Computed values

## Au(001) deposited on LiGaO2(100) (β-NaFeO2 type)
r2SCAN+rVV10 results
remark: this method failed a lab check: a work of adhesion's change between two substrates
interface separation energy: 0.61 J m⁻²
work of adhesion (capped at twice the metal surface energy): 0.61 J m⁻²
Young–Dupré contact angle: 124 deg

## LaIrSi3 (space group I4mm)
r2SCAN results
principal EFG component V_zz at the Ir site: -10.8 ×10²¹ V/m²
asymmetry parameter of the electric field gradient at Ir: 0.00

## tetragonal strontium hafnate (space group No. 140), Nb at the Hf position
r2SCAN with HSE06 band edges results
remark: further charges may be stable; The perfect crystal gains by a distortion that a defect or a carrier set off in another calculation, so it is probably unstable at 0 K, and these numbers are for the undistorted form
charge-state transition level (0/+) referenced to the VBM: 4.48 eV
charge-state transition level (0/+) under the CBM: 1.24 eV
charge-state transition level (-/0) referenced to the VBM: 4.88 eV
charge-state transition level (-/0) under the CBM: 0.85 eV
charge-state transition level (2-/-) referenced to the VBM: 5.39 eV
charge-state transition level (2-/-) under the CBM: 0.33 eV

## CdSr6Li2 (space group No. 69)
r2SCAN results
principal EFG component V_zz at the Li site: 0.02 ×10²¹ V/m²
principal EFG component V_zz at the Cd site: 3.55 ×10²¹ V/m²
asymmetry parameter of the electric field gradient at Cd: 0.83

## ZnCo2 (space group No. 139)
r2SCAN + spin-orbit coupling results
orbital moment μ_L of Co for spins parallel to the c axis: 0.077 μB

## CaK2Cl6 (space group No. 12)
r2SCAN+rVV10 shifted to the HSE06 gap results
Abbe number: 17

## tetragonal NbAs(001)/tetragonal Rb2CaH4(001) Schottky contact
r2SCAN+rVV10 with HSE06 band edges results
remark: this method failed a lab check: a barrier's change between two metals on one substrate
n-type Schottky barrier: 3.28 eV
p-type Schottky barrier: 1.15 eV

## scheelite-type calcium molybdate (space group No. 88), native Mo interstitial, at the chemical potential limit most favorable to the defect
r2SCAN with HSE06 band edges results
remark: further charges may be stable
charge-state +1 formation energy (E_F at the VB maximum): -1.21 eV

## trigonal CaZn2P2(0001)/cubic Si(111) stack
r2SCAN+rVV10 results
work of separation per unit area: 1.45 J m⁻²
interfacial dipole: -0.58 eV

## Bi2CaBa2 (space group No. 36), free carriers (electrons)
r2SCAN + spin-orbit coupling results
remark: The undoped crystal's own electrons and holes change the coefficient by 10 μV/K or more up to 10¹⁸ per cm³ at 900 K, and the second set's often at heavier doping and lower temperature too. Those values hang on the gap, and on giving electrons and holes the same relaxation time. r2SCAN usually makes a gap too narrow. HSE06 gives these bands a gap of 0.95 eV
peak relaxation-time-normalized power factor at room temperature: 5.3 ×10¹⁰ W/(m K² s)
peak relaxation-time-normalized power factor at 600 K: 14 ×10¹⁰ W/(m K² s)

## GaZnAu2Ca (space group No. 119)
r2SCAN results
principal EFG component V_zz at the Au site: -16.6 ×10²¹ V/m²
asymmetry parameter of the electric field gradient at Au: 0.46

## Sr10(PO4)6S (space group P-3), neutral S vacancy, S-rich
r2SCAN results
defect formation energy without geometry optimisation: 4.93 eV
change in net magnetisation: 0.0 μB

## SnS2/BiTeBr vdW heterojunction
r2SCAN+rVV10 with HSE06 band edges results
conduction band offset E_c(SnS2) − E_c(BiTeBr): 0.771 eV

## tetragonal CuInS2(110)/tetragonal CdZnTe2(100) [zincblende (110)]
r2SCAN+rVV10 with HSE06 band edges results
remark: this method missed its lab check
valence band offset E_v(CuInS2) − E_v(CdZnTe2): -0.05 eV
conduction band offset E_c(CuInS2) − E_c(CdZnTe2): -0.39 eV

## NbYbRa2O6 (space group No. 225)
HSE06 results
computed minimum direct band gap: 4.54 eV

## AlLaBa2S5 (space group No. 36)
r2SCAN+rVV10 results
rms displacement of Ba along the a axis at 298 K: 0.089 angstrom
√⟨u_b²⟩ of Ba at 298 K: 0.116 angstrom
square root of the c-axis mean-square displacement (MSD) of Ba at 298 K: 0.106 angstrom
rms displacement of La along the a axis at 298 K: 0.079 angstrom
√⟨u_b²⟩ of La at 298 K: 0.104 angstrom
square root of the c-axis mean-square displacement (MSD) of La at 298 K: 0.103 angstrom

## SnTlPt2 (space group No. 59)
r2SCAN results
principal EFG component V_zz at the Pt site: -29.6 ×10²¹ V/m²
asymmetry parameter of the electric field gradient at Pt: 0.07

## Pt6MnTi (space group No. 194)
r2SCAN results
asymmetry parameter of the electric field gradient at Mn: 0.09

## Zr3Ni8Pt (space group R3m)
r2SCAN results
principal EFG component V_zz at the Pt site: 1.33 ×10²¹ V/m²
asymmetry parameter of the electric field gradient at Pt: 0.00

## MgYLa14 (space group No. 38)
r2SCAN results
asymmetry parameter of the electric field gradient at Y: 0.08
asymmetry parameter of the electric field gradient at Mg: 0.22

## Pd2IrTe6 (space group P-31m), 193Ir Mössbauer spectrum
r2SCAN+rVV10 results
Ir quadrupole splitting: 1.15 mm/s
principal EFG component V_zz at the Ir site: 7.43 ×10²¹ V/m²
asymmetry parameter of the electric field gradient at Ir: 0.00

## RuFeTe4 (space group No. 10), free carriers (electrons)
HSE06 + spin-orbit coupling results
maximum PF/τ at room temperature with a Seebeck coefficient of at least 100 μV/K in magnitude: 25 ×10¹⁰ W/(m K² s)

## Zn2SrO3 (space group No. 71), Co at the Zn position, at the chemical potential limit most favorable to the defect
r2SCAN with HSE06 band edges results
remark: further charges may be stable
charge-state +3 formation energy (E_F at the VB maximum): -1.48 eV
charge-state +2 formation energy (E_F at the VB maximum): -2.04 eV
charge-state 0 formation energy (E_F at the VB maximum): 0.24 eV

## LiH2PO3 (space group Pna21), at 300 K
r2SCAN results
phonon thermal conductivity along the a axis: 2.6 W/m-K
lattice thermal conductivity along [010]: 2.9 W/m-K
κ_L along c: 4.0 W/m-K

## calcium acid pyrophosphate (CaH2P2O7) (space group No. 15), temperature: 300 K
r2SCAN results
median relaxation time τ of the heat carriers: 8.0 ps

## Y2BaSi2O7F2 (space group No. 2), La at the Ba position
r2SCAN with HSE06 band edges results
charge-state transition level (0/+) referenced to the VBM: 5.55 eV
charge-state transition level (0/+) under the CBM: 1.38 eV
charge-state transition level (-/0) referenced to the VBM: 6.22 eV
charge-state transition level (-/0) under the CBM: 0.71 eV
charge-state transition level (2-/-) referenced to the VBM: 6.28 eV
charge-state transition level (2-/-) under the CBM: 0.65 eV

## baddeleyite-type NbON (space group P21/c), Tb on Nb's site, in equilibrium with the phases into which the crystal would decompose
r2SCAN with HSE06 band edges results
charge-state -2 formation energy (E_F at the VB maximum): 7.91 eV

## larnite (dicalcium silicate), Mn at the Ca position, site multiplicity 4, Wyckoff letter e, coordinates 0.02 0.0 0.3
r2SCAN with HSE06 band edges results
remark: further charges may be stable
charge-state transition level (+/2+) referenced to the VBM: 0.77 eV

## InNi2O4 (space group No. 227)
r2SCAN results
spin-wave stiffness coefficient: 262 meV Å²
exchange stiffness constant A_ex: 4.1 pJ/m

## stannite SnBeCu2S4, Fe at the Sn position
HSE06 results
charge-state transition level (2-/-) referenced to the VBM: 1.13 eV
charge-state transition level (2-/-) under the CBM: 0.03 eV

## IrRhSr2O6 (space group No. 12)
r2SCAN results
density of states at the Fermi energy including spin-orbit interaction: 0.25 per eV per atom

## barium monoferrite (Fe2BaS4)
r2SCAN + spin-orbit coupling results
MAE/V: -0.11 MJ/m³
magnetocrystalline anisotropy energy: -0.057 meV per magnetic atom